Computed values

When hexagonal Al₃Mg₂B₁₀ (P6/mmm) is calculated with r²SCAN, the heat of formation is -0.2 eV atom⁻¹.

When orthorhombic In₄IrSr (Cmcm) is calculated with r²SCAN, the heat of formation is -0.5 eV atom⁻¹.